Simulation summary

Calculations on the bcc W Σ13 (510)[001] symmetric tilt grain boundary containing C (1 solute atom per 0.77 nm²) with DFT-r2SCAN (remark: this method missed its lab check) yield an E$_{seg}$,min (from a bulk W interstitial site, negative if bound) of -3.12 eV.